At the r2SCAN level, MoSi2C3 [P6_3mc] shows a density of states within about 0.4 eV of the Fermi level of 0.281 states/eV per atom.